Crystal, Symmetry, System, Theory, Remark, Result
O/Al(110) with 17.8 O atoms nm⁻² adsorbed on the originally clean surface, -, "reaction O(g) → O(surface), 0.90 nm² cell", RPBE//r2SCAN+rVV10, "r2SCAN+rVV10 missed its lab check; a rebuilt layer, which a real surface needn't reach", average ΔE of reaction over the coverage range from zero to the present coverage -7.22 eV
Si, No. 227, "ordered alloy with Se on 1 of 16 Si sites, neutral Si15Se cell of symmetry F-43m, in tension along [111], other stresses relaxed", r2SCAN meta-GGA, the structure may change to another form before the highest stress, strain energy at 15% tensile strain 156.5 meV per atom; strain energy at 17.5% tensile strain 205.8 meV per atom; strain energy at 18.8% tensile strain 230.7 meV per atom; strain energy at 20% tensile strain 254.8 meV per atom
TaSi2, P6222, "Ti on Ta's site, rich limits set by the pure elements or spontaneous vacancies, ignoring other compounds", optB86b-vdW on r2SCAN geometries, not checked against measurements, "solution energy of Ti under Ta-rich conditions, relative to bulk Ti -0.44 eV; solution energy of Ti under Si-rich conditions, relative to bulk Ti -1.80 eV"
AlNi, No. 221, "under a constant hydrostatic pressure of 8 GPa, in shear on (110) along [001], other stresses relaxed, stress and strain counted from the hydrostatic state", DFT (PBEsol), not checked against measurements; in r2SCAN an instability sets in before the peak, theoretical strength in shear τth (first local maximum of the Cauchy stress) 19.9 GPa; critical engineering shear strain at the stress peak 24.5 %